DFT results

Crystal  System  Method  Remark  Result
In-substituted α-Ga2O3 (R-3c) ([In] = 1.3×10²¹ cm⁻³, 3.12% of Ga sites)  periodic array of neutral dopants, at the undoped r2SCAN lattice, no spin-orbit coupling  HSE06 on r²SCAN geometries  not checked against measurements  host-core-aligned shift of the valence band maximum (VBM) with doping -0.005 eV; fraction of spectral weight preserved at the valence band edge 98 %; In character of the VBM 1.8 %; dopant-induced CB edge shift (host-core reference) 0.004 eV; unfolded spectral weight of the conduction band minimum 100 %; atom-projected weight of In at the conduction band edge EC 2.5 %
Mg-doped GaAlAs2 (P-4m2, 3.12% of Al sites substituted, 3.4×10²⁰ cm⁻³)  ordered alloy, periodic array of neutral dopants, at the undoped r2SCAN lattice, no spin-orbit coupling  r2SCAN  not checked against measurements  host-core-aligned shift of the valence band maximum (VBM) with doping 0.049 eV; fraction of spectral weight preserved at the valence band edge 94 %; Mg character of the VBM 0.4 %; dopant-induced CB edge shift (host-core reference) 0.020 eV; unfolded spectral weight of the conduction band minimum 99 %; atom-projected weight of Mg at the conduction band edge EC 0.0 %